DFT results

| compound | symmetry | case | theory | remark | result |
|---|---|---|---|---|---|
| Pt5ZnAs | #123 | geometry optimized at the r²SCAN level | HSE06 hybrid DFT | - | ballistic conductance per unit area across the (001) plane 0.445 ×10¹⁵ S/m²; ballistic conductance per unit area across the (100) plane 0.480 ×10¹⁵ S/m²; ballistic conductance per unit area across the (110) plane 0.496 ×10¹⁵ S/m²; ballistic conductance per unit area across the (101) plane 0.482 ×10¹⁵ S/m²; ballistic conductance per unit area across the (111) plane 0.496 ×10¹⁵ S/m² |
| 3C-SiC | - | B_Si-B_C complex, most stable configuration of each charge state | HSE06 hybrid DFT | not checked against measurements | ΔE^f (q = +1, EF = Ev, hydrostatic, ΔV/V0 = -1.5%) -17 meV; ΔE^f (q = +1, EF = Ev, hydrostatic, ΔV/V0 = +1.5%) 9 meV; change in defect formation energy at -2% biaxial strain in the (001) plane, most favorable orientation, charge state +1, Fermi level at the VBM -94 meV; formation energy at +1% strain under [110] uniaxial stress relative to the unstrained crystal, charge state +1, energetically most favourable orientation, Fermi level at the valence band maximum 10 meV |
| the gas-phase dissociative ionization e⁻ + ReOF5 → ReOF4⁺ + F + 2 e⁻ | - | - | r²SCAN-D4//ωB97X-D3(BJ) | not checked against measurements | 0 K thermochemical threshold energy 13.32 eV |
| gas-phase electron–CHBrI2 collision process yielding the CHI2⁺ fragment ion, a neutral Br atom and 2 free electrons | - | - | ωB97M-V//ωB97X-D3(BJ) | - | 0 K thermochemical threshold energy 10.26 eV |
| 1T-HfS2 | - | point defect Li_i, Δμi = 0 for all elements, relative to the elemental phases | HSE06 hybrid DFT | a lower state may be missing; not checked against measurements | defect formation energy with EF halfway between the VBM and CBM -2.31 eV; thermodynamically stable charge state at EF = E_VBM + Eg/2 1 e; energy of formation for net charge +1 with the electron chemical potential at the VBM -3.23 eV |
| gas-phase reaction Hf(CH3)2Cp2 → Hf(cyclo[CCHCHCHCH])(CH3)Cp + CH4 | - | - | rev-vdW-DF2//PBE0-D3(BJ) | not checked against measurements | 298 K enthalpy of reaction 206.6 kJ/mol |
| BN | #216 | point defect V_N, charge +2, spin 1/2, about Td symmetry, nucleus: B with 3 N at 1.49 Å, with the most spin, mean of 4 alike | r²SCAN on HSE06 geometries | - | boron-11 quadrupole coupling constant (QCC) 3.57 MHz; Voronoi spin population of the atom 0.174 electrons |
| non-crystalline In–Ga–Zn oxide with [In]:[Ga]:[Zn] = 1:4:1 | - | Ga atom (bonded to 4 O; 3.26 Å from the defect) at an O vacancy holding one H (charge +1; as H on metal; the missing O was bonded to 3 Ga; nearest metals Ga at 1.8 Å, Ga at 2.0 Å, Ga at 2.1 Å, Ga at 2.8 Å and Ga at 3.4 Å) | HSE06 on r²SCAN geometries | such values missed their lab check; a learned potential made the glass | ⁷¹Ga C_Q -14.1 MHz |
| Pca2_1 Hf0.5Zr0.5O2:(Gd,Ce) with 12.5% Gd and 6.25% Ce on the cation sublattice and 3.12% charge-compensating V_O on the O sublattice | - | relaxed lattice parameters and positions (zero stress), one Hf13Zr13Gd4Ce2O62 SQS, no configurational averaging | r²SCAN+rVV10 | not checked against measurements; the polar phase is strongly distorted; a more distorted form of the stress-free polar phase is lower | mean electronic dielectric constant 4.91 |
| gaseous MoOI3 | - | 10 Pa mixed with 100 Pa of N2 | unimolecular rate theory on ωB97M(2)//PBE0-D3(BJ) | the same calculation in ωB97M-V missed its lab check on main-group rates | log10 of the upper limit to the total single-step unimolecular decomposition rate in s⁻¹ at 100 °C -14.5; log10 of the upper limit to the total single-step unimolecular decomposition rate in s⁻¹ at 200 °C -8.7; log10 of the upper limit to the total single-step unimolecular decomposition rate in s⁻¹ at 300 °C -5.0; log10 of the upper limit to the total single-step unimolecular decomposition rate in s⁻¹ at 400 °C -2.5; temperature for an upper-limit total one-step unimolecular decomposition rate of 0.01 s⁻¹ 425 °C |
| SiCl3F(ads) → SiCl3(ads) + F(ads) on Si-terminated TaSi2(10-12) | - | - | RPBE//rev-vdW-DF2 | the saddle is mainly another motion than the bond's breaking; the reactant is unbound in this method, so this means little | activation energy (Ea) relative to the adsorbed reactant state 0.88 eV |
| neutral B atom interacting with a neutral Te atom in vacuum | - | sign convention: + for a positive Te end, state: lowest found | scalar-relativistic r²SCAN | - | dipole moment μ at an interatomic distance of 0.15 Å 3.61 D; dipole moment μ at an interatomic distance of 0.2 Å -1.54 D; dipole moment μ at an interatomic distance of 0.25 Å -1.34 D; dipole moment μ at an interatomic distance of 0.3 Å -1.63 D; dipole moment μ at an interatomic distance of 0.35 Å -2.49 D; dipole moment μ at an interatomic distance of 0.4 Å 4.05 D |
| Hf2Ga3 | Fdd2 | r2SCAN structure, axes c < a < b | DFT (PBEsol) | - | ballistic conductance per unit area across the (001) plane 0.505 ×10¹⁵ S/m²; ballistic conductance per unit area across the (100) plane 0.354 ×10¹⁵ S/m²; ballistic conductance per unit area across the (010) plane 0.330 ×10¹⁵ S/m²; ballistic conductance per unit area across the (110) plane 0.347 ×10¹⁵ S/m²; ballistic conductance per unit area across the (101) plane 0.468 ×10¹⁵ S/m²; ballistic conductance per unit area across the (011) plane 0.483 ×10¹⁵ S/m² |
| β-Si3N4 (0001) surface with NH2 and NH densities of 6.0 and 6.0 nm⁻², respectively | - | reaction N-H* + N-Hf(NEtMe)3* → (N)2Hf(NEtMe)2* + HNEtMe (later ligand exchange; following N-H* + Hf(NEtMe)4 → N-Hf(NEtMe)3* + HNEtMe; the grafted Hf is bonded to one NH and one NH2 of the surface), lateral cell area of 1.50 nm² | r²SCAN+rVV10 | - | TS distance between the H and N atoms that become bonded 1.34 angstrom; d(N–H) at the TS (bond cleaved) 1.26 angstrom; d(Hf–N) at the TS (bond cleaved) 2.37 angstrom; lower limit of the transition-state imaginary frequency 1161 cm-1 |
| aqueous cleavage of the Si-H bond of Si(BH3⁻)(SiH3)(OH)-H (a cluster model of silicon with boron) by OH⁻ | - | associative attack at 1 molar etchant, with 3 more water molecules included explicitly | r²SCAN-D4/SMD//B3LYP-D4 | this method missed its lab check; continuum solvation is poor at so high a charge | G_rel of the reactant complex (RC) at 25 °C, with the infinitely separated reactants set to zero 13.0 kJ/mol; Gibbs free energy of the first transition state (Si-O bond formation) relative to the separated reactants at 25 °C 71.6 kJ/mol; G(first intermediate, adduct) − G(separated reactants) at 25 °C 67.5 kJ/mol; ΔG‡(TS2) with respect to the separated reactants for Si–H bond scission at 25 °C 71.5 kJ/mol; Gibbs energy of the 2nd intermediate with respect to the infinitely separated reactants at 25 °C (bond ruptured, new group attached to the centre) 23.7 kJ/mol; free energy of the third activated complex (H transfer) relative to the sum of the individual reactant free energies at 25 °C 23.9 kJ/mol |
| titanium-doped HfO2 in the polar Pca2_1 phase, Ti on 6.25% of cation sites | - | (111) film with εxx = εyy = +3% in the film plane, one Hf30Ti2O64 SQS supercell, all polar units switched together via the tetragonal phase | r²SCAN+rVV10 | this method missed its lab check; real films switch at far lower fields | forward-switching intrinsic Ec, from the steepest gradient of the energy–polarization path 14.6 MV/cm; ideal coercive field from the steepest point of the switching energy profile, backward 8.9 MV/cm |
| Mo | Im-3m | free-standing 1.12 nm thick (110) film, 5 atomic layers, with 7.1 F atoms/nm² adsorbed in an ordered layer on the top face | r2SCAN meta-GGA | this method missed its lab check on elements' work functions | WF (avg. of top and bottom faces) 4.87 eV |
| H-covered GaN(0001) surface | - | reaction GaCl(g) + H* → GaHCl* (insertion in a surface bond) at a surface Ga atom, θ(H) = 3/4, in-plane cell area 1.05 nm² | ωB97M-V//r²SCAN+rVV10 | not checked against measurements | barrier height referenced to the adsorbed state 2.16 eV; ΔE‡ measured from the infinitely separated reactants 0.44 eV; barrier for the reverse reaction 2.08 eV |
| tetragonal (P42/nmc) Hf0.5Zr0.5O2 with Sc on 12.5% of the cation sites and compensating vacancies on 3.12% of the O sites | - | clamped to the polar phase's (111) plane at -2% biaxial strain, in its own lowest orientation, one quasi-random Hf14Zr14Sc4O62 cell | r²SCAN+rVV10 | this method missed its lab check | mean static relative permittivity at constant strain 35.4; clamped static out-of-plane κ for a fourfold axis about 55° to the film normal 42.6; ε_min^S (static, smallest principal value) 20.5; intermediate principal static dielectric constant at constant strain 31.3; largest principal static dielectric constant at fixed strain 54.5 |
| surface reaction CH3OH_ads → CH3_ads + OH_ads over W(110) | - | - | harmonic transition-state theory on r²SCAN+rVV10//rev-vdW-DF2 | the same calculation in rev-vdW-DF2 missed its lab check on barriers; a structure isn't fully relaxed | log10 kf(200 °C) in s⁻¹ 4.2; log10 kf(300 °C) in s⁻¹ 5.9; log10 kf(400 °C) in s⁻¹ 7.0; base-10 logarithm of the per-site reverse rate constant in s⁻¹ at 300 °C and unit coverages -12.9; log10 of the reactive sticking coefficient at 300 °C -1.5 |
| elementary step cyclo[CH(SiCl3)CHCHCHCH]* → c-C5H5* + SiCl3* on the silicon-terminated tetragonal MoSi2(112) surface | - | - | rev-vdW-DF2 | this method missed its lab check; the saddle is mainly another motion than the bond's breaking | activation energy (Ea) relative to the adsorbed reactant state 1.64 eV; transition-state energy referenced to the vapor-phase reactant -0.28 eV |
| Ti(NH2)F + H → Ti(NH2) + HF reaction with all species adsorbed on N/Ti-terminated TiN(100) | - | - | rev-vdW-DF2 | freeing the products takes more than this barrier; a much lower path may exist; a reactant or product has no intact minimum | Ti-F separation at the saddle point for the dissociating bond 3.80 angstrom; TS F···H distance (bond formation) 0.99 angstrom; absolute value of the transition-state imaginary frequency, frozen slab 31 cm-1; net QTAIM charge on the adsorbate in the transition state 0.21 e; zero-point energy correction to the forward activation energy 0.08 eV |
| surface-fluorinated α-Al2O3(0001), 10.2 F nm⁻² | - | reaction Al(CO)* + CO(g) → Al(CO)2* at a top Al atom (originally bonded to 3 F and 3 O), rebuilt surface, 1.37 nm² simulation cell | r²SCAN+rVV10 | not checked against measurements; a state may be metastable; the starting site has a lower form; the surface has many rebuilt forms, and lower ones may exist | reaction energy for uptake of the ligand -0.03 eV |
| CCHCHCHC(a) → CHCHC(a) + CHC(a) at the Al-terminated Al3Ta(110) surface | - | - | harmonic transition-state theory on rev-vdW-DF2 | this method missed its lab check on barriers | log10 kf(200 °C) in s⁻¹ -2.3; log10 kf(300 °C) in s⁻¹ 0.4; log10 kf(400 °C) in s⁻¹ 2.3; base-10 logarithm of the per-site reverse rate constant in s⁻¹ at 300 °C and unit coverages 3.6 |